DFT results

When NiIrSi (F-43m) is calculated with r2SCAN, the total magnetic moment per atom is 0.0 μB per atom.
We ran r2SCAN on ScMn3Rh3P4 (P-6m2) and found that its average volume per atom is 14 Å3/atom.
When BaBOF3 (P21/c) is calculated with derived from diffusion Monte Carlo on cohesion (with LDA's fixed nodes) and from the RPA on formation and cohesion (on r2SCAN's orbitals), the RPA underestimate of E_coh is 0.22 eV atom⁻¹.
We ran r2SCAN on KIrS2 (R-3m) and found that its total magnetic moment per atom is 0.0 μB per atom.
We ran PBEsol on Sr2NiRh2 (Cmce) and found that its average volume per atom is 21 Å3/atom.
When CoGaGe (Pnma) is calculated with r2SCAN, the G-modulus is 59 GPa and the Young's modulus E is 154 GPa.
We ran HSE06, with r2SCAN's spin-orbit correction and a shift set by hand on chalcopyrite AgAlTe2 (light: 520, lifetime: 1, gap: HSE06, bands: semilocal, shift: 0.34) (remark: with an input set by hand) and found that its theoretical bandgap of the PV cell absorber is 2.27 eV. As measured, it has a band gap of 2.35 eV (chalcopyrite).
We ran r2SCAN on As2Se5 (P21/c) and found that its theoretical electronic band gap is 1.6 eV.
We ran HSE06 on In2SbP (I-42d) and found that its theoretical electronic band gap is 0.8 eV.
We ran r2SCAN on LiCaGe2(001) (Pnma) and found that its work function is 3.5 eV.
When BaPtO3 (P63mc) is calculated with r2SCAN, the crystal density is 8.07 g/cc, the ΔE vs. competing phases is 23 meV atom⁻¹ and the E_coh per atom is 4.96 eV atom⁻¹.
We ran r2SCAN on ErNiGeSi2 (Cmmm) and found that its G-modulus is 81 GPa and its Young's modulus E is 199 GPa.